When cubic elemental tantalum (Ta) (space group No. 229) (in tension along [211], other stresses relaxed) is calculated with r²SCAN, the ρv² of the slowest elastic wave at 15% elongation is 9.6 GPa.
When a freestanding anatase (I41/amd) TiO2 (001) slab with 6 cation layers (2×2 cell, with 1 × (3 O replaced by 2 N) on each face per 57 Å² cell) is calculated with r2SCAN+rVV10 (remark: not checked against measurements), the surface energy σ (mean of both faces, relative to the crystal and free NH3 and H2O at 0 K) is 2.7 J m-2, the total energy change from the clean film per replacement of 3 O by 2 N, with NH3 uptake and H2O release (exothermic if negative) is 4.603 eV, the size of the vacuum-level shift from one face to the other is 0.00 eV and the change in ionization potential relative to the bare film (from the bulk VBM, averaged over both surfaces) is 0.06 eV.
We ran harmonic transition-state theory on r2SCAN+rVV10//rev-vdW-DF2 on surface decomposition of AlBrI2* to AlI2* + Br* on the Al termination of Al3Ta(110) (remark: the same calculation in rev-vdW-DF2 missed its lab check on barriers) and found that its decadic logarithm of the forward rate coefficient in s⁻¹ at 200 °C is 7.9, its decadic logarithm of the forward rate coefficient in s⁻¹ at 300 °C is 8.7, its decadic logarithm of the forward rate coefficient in s⁻¹ at 400 °C is 9.3, its lg(k_rev/s⁻¹) at 300 °C, site-normalised, unit coverages is 11.5 and its log10 of the reactive sticking coefficient at 300 °C is 0.0.
When a two-atom system of uncharged Cd and Au in free space (lowest electronic state found, head-on collision, by centre-of-mass energy) is calculated with scalar-relativistic CCSD(T) (remark: not checked against measurements), the apsis of the collision at 1 eV is 2.105 Å, the apsis of the collision at 3 eV is 1.981 Å, the apsis of the collision at 10 eV is 1.776 Å, the apsis of the collision at 30 eV is 1.547 Å, the apsis of the collision at 100 eV is 1.268 Å and the apsis of the collision at 300 eV is 1.008 Å.
When H3PO4-assisted hydrolysis of the Si–N bond in the silicon nitride cluster model Si(NHSiH3)(NH2)2-NH2 in aqueous solution (3 further explicit waters, etchant at 1 mol/L, associative path) is calculated with LC-ωPBE-D3(BJ)/SMD//B3LYP-D4 (remark: this method missed its lab check; in ωB97M-V/SMD it lies below a neighboring minimum, so is no barrier from that side), the free energy at 25 °C of the second activated complex (2 hydrogen transfers) relative to the sum of the individual reactant free energies is -32.4 kJ mol⁻¹.
When La on Zr's site in monoclinic ZrO2 (space group P21/c) (charge +1, spin 1, about C1 symmetry, nucleus: Zr with 7 O at 2.03 to 2.45 Å, 2.06 Å from the atom with the most spin) is calculated with r2SCAN on HSE06 geometries (remark: a lower, rearranged state exists), the e²qQ/h (⁹¹Zr) is 28.8 MHz and the Voronoi spin population of the atom is -0.014 electrons.
We ran optB88-vdW//rev-vdW-DF2 on the reaction chain-C6* → CCCCC* + C* on Si-terminated IrSi(011) (axes b < a < c) (chain-C6: a chain of bare carbon atoms) (remark: the same calculation in rev-vdW-DF2 missed its lab check) and found that its forward activation barrier from the adsorbed reactant is 2.22 eV.
When a two-atom system of uncharged Cl and Au in free space (lowest electronic state found, the interaction energy over the bare nuclei's repulsion) is calculated with scalar-relativistic r2SCAN (remark: not checked against measurements), the Coulomb screening factor for atoms 1.3 Å apart is 0.00225, the Coulomb screening factor for atoms 1.4 Å apart is 0.00145, the Coulomb screening factor for atoms 1.5 Å apart is 0.000868, the Coulomb screening factor for atoms 1.6 Å apart is 0.000449, the Coulomb screening factor for atoms 1.8 Å apart is -5.09e-05 and the Coulomb screening factor for atoms 2 Å apart is -0.000274.
We ran ωB97M-V/SMD//B3LYP-D4 with no outer waters on the aqueous conversion of [Cd(CH2N5)(H2O)5]⁺ (distorted octahedral, singlet, ligand bound by 1 ring N) to [Cd(CH2N5)(H2O)5]⁺ (octahedral, singlet, ligand bound by 1 ring N) (ligand, in any protonation state: 5-aminotetrazolate) (remark: not checked against measurements) and found that its standard Gibbs free energy change at 25 °C is -1.2 kJ mol⁻¹.
When the etch step (*O)2SiF2 + H2S(g) → (*O)SiF2(SH) + *OH (H2S breaking the Si-O back bond) on α-quartz SiO2(0001) with 9.7 geminal silanols per nm² (1.44 nm² cell) is calculated with transition-state theory on HSE06-D3(BJ)//r2SCAN+rVV10 with a ωB97M-V cluster correction (remark: r2SCAN+rVV10 missed its lab check on barriers; a higher saddle may lie on the way), the log base 10 of the number of barrier crossings per second per open site from the gas at 25 °C and 1 Torr is -28.1, the log base 10 of the number of barrier crossings per second per open site from the gas at 250 °C and 1 Torr is -15.5, the log base 10 of the number of barrier crossings per second per open site from the gas at 600 °C and 1 Torr is -8.5, the log₁₀ of the surface reaction rate constant k (s⁻¹) from the adsorbed state at 25 °C is -25.7, the log₁₀ of the surface reaction rate constant k (s⁻¹) from the adsorbed state at 250 °C is -9.8 and the log₁₀ of the surface reaction rate constant k (s⁻¹) from the adsorbed state at 600 °C is -1.4.
When thermal ALD of TiSi2 on Si-terminated C54-TiSi2(111) from Ti(N(CH3)2)3Cp, then SiH4, then H2 (doses: 10 Pa for 2 s then 100 Pa for 10 s then 100 Pa for 10 s, with 5 s purges) is calculated with a mean-field microkinetic model on rev-vdW-DF2 (worse than guessing on published processes) (remark: this model missed its lab check; the model has no sink for the precursor's carbon, so any that stays limits growth; saturation is unsure, as dense layers rebuild the surface; no growth of TiSi2, with solid SiC favoured; that may be false, as this functional puts deposition too far uphill), the net areal density of Si atoms added per cycle at 100 °C is 0.00 atoms/nm², the net areal density of Ti atoms added per cycle at 100 °C is 0.00 atoms/nm², the net areal density of Si atoms added per cycle at 200 °C is 0.00 atoms/nm², the net areal density of Ti atoms added per cycle at 200 °C is 0.00 atoms/nm², the net areal density of Si atoms added per cycle at 300 °C is 0.00 atoms/nm² and the net areal density of Ti atoms added per cycle at 300 °C is 0.00 atoms/nm².
We ran RPBE on rescaled r2SCAN geometries on the Mg_Cu + N_i defect complex in cubic copper (Cu) (space group No. 225) (108-site supercell) (remark: not checked against measurements) and found that its binding energy of the lowest-energy configuration found (positive = attractive) is 0.367 eV.
When the reaction Ta-O + H2O → Ta-OH + H-O of one molecule with one Ta-O bond in Ta2O5 glass (at one 2.07 Å bond picked as typical, with the attacked Ta bonded to 6 O, and the leaving O to 3 Ta at angles of 106° and 106° to the bond, at the transition state) is calculated with r2SCAN+rVV10 (remark: a learned potential made the glass; other bonds change too; the attacked bond doesn't fully break), the imaginary frequency ωi of the unstable mode in an otherwise rigid glass is 297 1/cm, the leaving-group distance d(Ta–O_lg) at the attacked Ta is 2.24 Å, the internuclear distance r between the attacked tantalum and the oxygen of the attacking molecule is 2.45 Å, the distance between the O of the molecule and the transferred H is 1.32 Å and the internuclear distance r from the migrating H to the leaving-group O is 1.12 Å.
When a shorted capacitor of wurtzite Al0.67Sc0.33N (0001) between Al-ended CoAl(001) electrodes (8 cation planes thick, ordered alloy with zigzag chains of the rarer cation, CsCl-type CoAl strained to fit the film, abrupt single-domain model) is calculated with HSE06 band edges on the r2SCAN+rVV10 line-up (remark: this method missed its lab check; sensitive to spin), the n-type Schottky barrier with polarisation pointing away from the interface is 0.97 eV, the conduction-band offset from the electrode Fermi level (P toward the interface) is 1.88 eV, the Schottky barrier for holes ΦBp (P away from the contact) is 3.33 eV and the p-type SBH (polarization into the interface) is 2.42 eV.
We ran GGA-PBEsol on Mg-doped polar orthorhombic ZrO2 (Pca2₁) with Mg on 6.25% of cation sites and charge-compensating vacancies on 3.12% of O sites ((111) film at 0% biaxial strain, one quasi-random Zr30Mg2O62 cell, single domain, axis 1 the long one and 3 along the polarization as counted from fluorite) (remark: not checked against measurements) and found that its e33 is -0.68 C/m², its e31 is 0.23 C/m², its e32 is -1.38 C/m², its e15 is 0.06 C/m² and its e24 is 0.93 C/m².
We ran r2SCAN+rVV10 on a vacancy on the O sublattice at the 180° ferroelectric domain wall on (010) in polar orthorhombic (Pca2₁) HfO2 (with the tetragonal pattern kept and the polar layers in register, charge +2, defect at (0.25, 0.75, 0.25) of the non-polar parent's cell, 3-fold O site, one defect per 53 Å² of wall) (remark: not checked against measurements; uncorrected for its images' field, which can attract the wall) and found that its abs(E_domain 1 − E_domain 2) of the defect is 0.021 eV.
We ran LAK on r2SCAN geometries on a Zn atom (bonded to 4 O at 1.97 to 2.04 Å) (the higher in coupling of 2 such) in non-crystalline In-Zn oxide of metal composition In:Zn = 1:2 (defect-free, quenched sample 2) (remark: such values missed their lab check; a learned potential made the glass) and found that its ⁶⁷Zn NMR quadrupolar coupling parameter C_Q is 10.4 MHz.
When the breaking of the Ge-Si bond in a cluster model of SiGe, Ge(GeH3)2(OH)-SiH3, on reaction with HF in the aqueous phase (3 further explicit waters, etchant at 1 mol/L, direct path with no adduct) is calculated with PBE0-D3(BJ)/SMD//B3LYP-D4 (remark: this method missed its lab check; ωB97M-V's barriers for Ge and SiGe are far above those from measured etch rates), the free energy of activation ΔG_act (25 °C, max. rise from reactants or any prior minimum) is 152.0 kJ mol⁻¹ and the log10 of the pseudo-first-order Eyring rate constant per bond in s⁻¹ at 25 °C and 1 mol/L etchant is -13.8.
We ran HSE on Ru on C's site in 4H-SiC (space group P63mc) (on the 2a site with 4 Si neighbours at a mean 1.89 Å) and found that its minimum Ru–Si interatomic distance in charge state +2 is 2.21 Å, its ruthenium displacement from the lattice site in the +2 charge state is 0.91 Å, its minimum Ru–Si interatomic distance in charge state +1 is 2.21 Å, its ruthenium displacement from the lattice site in the +1 charge state is 0.62 Å, its minimum Ru–Si interatomic distance in charge state 0 is 2.15 Å and its ruthenium displacement from the lattice site in the 0 charge state is 0.10 Å.
When the electron-induced dipolar dissociation of gaseous PtO(OH) into PtO⁺ and OH⁻ is calculated with PBE0-D3(BJ)//ωB97X-D3(BJ) (remark: not checked against measurements), the Eth (thermochemical, 0 K) is 11.56 eV.
We ran PBEsol (partly with r2SCAN force constants) + T-matrix and Boltzmann transport on P on In's site in bixbyite In2O3 (space group Ia-3) (C2-symmetric In site, charge +2, no free-carrier scattering, 1e20 defects/cm³) (remark: the same calculation in r2SCAN missed its lab check on dopants that give free carriers) and found that its LTC at room temperature with the defect modelled solely by its mass difference ΔM is 12.3 W m⁻¹ K⁻¹.
We ran rev-vdW-DF2//r2SCAN+rVV10 on the etch step *ReF4 + *F → ReF5(g) (the Re is an adatom, and takes F from the terrace) on Re(0001) with 1.0 F per nm² on its terrace (1.05 nm² cell) (remark: not checked against measurements; a higher saddle may lie on the way) and found that its forward activation energy is 0.70 eV and its ETS − E_products(ads) is 0.14 eV.
We ran RPBE on interstitial P in VSi2 (space group P6222) (remark: not checked against measurements) and found that its E_f − E_f,min for P sites, V-rich limit bounded by zero native defect formation energy is 4.68 eV, its E_f − E_f,min for P sites, Si-rich limit bounded by zero native defect formation energy is 3.06 eV and its ΔEf relative to the most stable P site (midpoint chemical potentials) is 3.87 eV.
We ran harmonic transition-state theory on r2SCAN+rVV10//rev-vdW-DF2 on the MoF* + H* → Mo* + HF* step on the Si-terminated (110) facet of Mo3Si (remark: the same calculation in rev-vdW-DF2 missed its lab check on barriers; the saddle is only one stage's, and another may be higher; DFT didn't follow the whole path) and found that its log10 k_fwd (s⁻¹ per site, unit coverages) at 200 °C is -3.3, its log10 k_fwd (s⁻¹ per site, unit coverages) at 300 °C is -0.2, its log10 k_fwd (s⁻¹ per site, unit coverages) at 400 °C is 1.8 and its lg(k_rev/s⁻¹) at 300 °C, site-normalised, unit coverages is 13.1.
When the recoil ejection of SiH3 from the surface of Si(111), with one H on each top Si atom, then modified (added H: 5.2 per nm²) (kick along the outward normal to the group SiH3 as a whole, which has 1 Si-Si bond to the surface and whose Si lies 0.55 Å below the highest atom, 1.15 nm² cell at 0 K, one trajectory after a recoil of 3.931 eV) is calculated with r2SCAN molecular dynamics, the perpendicular kinetic energy E⊥ of SiH3 at 10.56 fs is 3.25 eV, the perpendicular kinetic energy E⊥ of SiH3 at 23.3 fs is 2.19 eV, the perpendicular kinetic energy E⊥ of SiH3 at 38.7 fs is 1.31 eV, the perpendicular kinetic energy E⊥ of SiH3 at 58.5 fs is 0.69 eV and the perpendicular kinetic energy E⊥ of SiH3 at 87.1 fs is 0.37 eV.
We ran RPBE//rev-vdW-DF2 on the reaction HI* → H* + I* on Si-terminated HfSi(210) (axes b < c < a) (remark: the saddle is mainly another motion than the bond's breaking) and found that its forward activation barrier from the adsorbed reactant is 0.12 eV and its TS energy vs. gas-phase reactant is -0.16 eV.
We ran PBE0-D3(BJ)//ωB97X-D3(BJ) on the gas-phase dissociative electron attachment e⁻ + ZrMeF3 → ZrMeF2⁻ + F (remark: not checked against measurements) and found that its Eth (thermochemical, 0 K) is 6.02 eV.
We ran HSE06 on r2SCAN geometries on an In atom (bonded to 5 O and 1 H; to 6 O without the defect; 1.97 Å from the defect) at an O vacancy holding one H (charge +1; as H on metal; the missing O was bonded to 2 In and 1 Zn; nearest metals Zn at 2.1 Å, In at 2.1 Å, In at 2.1 Å, Ga at 3.0 Å and Zn at 3.5 Å) in amorphous InGaZnO4 (cooled at 3 K/ps) (remark: such values missed their lab check, which had only other elements; a learned potential made the glass; the sign means little, as η is near 1) and found that its ¹¹⁵In C_Q is -211 MHz.
We ran r2SCAN-D4//ωB97X-D3(BJ) on the gas-phase dissociative ionization e⁻ + GeH2(iPr) → GeH2⁺ (as loosely held pieces) + iPr + 2 e⁻ (remark: not checked against measurements) and found that its Eth (thermochemical, 0 K) is 10.76 eV.
We ran ωB97M-V//ωB97X-D3(BJ) on the gas-phase ligand exchange Ni(CH2CHCH2)Cp + Al(CH3)2Cl → NiCpCl + Al(CH2CHCH2)(CH3)2 (remark: not checked against measurements; spin-contaminated) and found that its H(TS) − ΣH(isolated starting reactants) at 298 K for step 1 of 2 on the singlet path is 12.6 kJ mol⁻¹.
When a Pca2_1 Hf0.5Zr0.5O2 (011) slab in vacuum (8 cation layers) (polar axis c, Hf and Zr in alternate planes, with 4 H2O taken up on each face and 1 × (H⁺ taken off on the positive face and H⁺ added on the negative face) per 37 Å² cell) is calculated with one-shot HSE06 on r2SCAN+rVV10 orbitals and geometries (remark: not checked against measurements; some molecules are loosely bound and turn easily; sensitive to the arrangement of H; the k-mesh can miss a band edge), the IP of the P+ surface is 7.78 eV, the ionization potential of the negatively polarized surface is 6.52 eV, the electron affinity χ of the positively poled surface is 2.02 eV, the electron affinity E_vac − EC on the side with negative bound polarization charge is 0.75 eV and the computed band gap (counting any surface states) is 5.8 eV.
When the reaction Ni(CF3COO)2* → Ni vacancy + Ni(CF3COO)2(g) at a top Ni atom (originally bonded to 5 Cl) on (10-14) NiCl2 surface (1.44 nm² cell) is calculated with ωB97M-V//r2SCAN+rVV10 (remark: not checked against measurements; another spin state is close in energy), the desorption energy of the etching product is 3.37 eV.